DFT results

We ran DFT-HSE06 on LiAg₃Br₄ (I4̄2m) and found that its computed E_gap is 3.1 eV.
We ran DFT-HSE06 on Ag5HgCl12 (P-1) and found that its computed E_gap is 1.4 eV.